Task: estimate the DFT-r2SCAN result for Hf1 N4 Zr3 (Pm-3m).
Answer: crystallographic density D_x 8.84 g/cm3, cohesive energy 7.25 eV atom⁻¹ and total DOS at the Fermi energy 0.32 per eV per atom

Q: What does r²SCAN+rVV10 give for KCuThS3 (Cmcm)?
A: The crystallographic density D_x is 4.88 g/cm3, the decomposition energy ΔE_d (compound minus competing phases) is -19 meV atom⁻¹ and the cohesive energy is 5.12 eV atom⁻¹.